Computed values

We ran r2SCAN meta-GGA on an In atom (bonded to 5 O; to 6 O without the defect; 2.23 Å from the defect) at an O vacancy (charge +2; the missing O was bonded to 3 In; nearest metals In at 2.2 Å, In at 2.3 Å, In at 2.6 Å, Ga at 3.3 Å and Zn at 3.7 Å) in amorphous InGaZnO4 of low density (4.75 g/cm³) (remark: such values missed their lab check, which had only other elements; a learned potential made the glass; includes a lasting rearrangement of the glass) and found that its C_Q(¹¹⁵In) is 295 MHz and its quadrupolar asymmetry parameter η_Q is 0.49.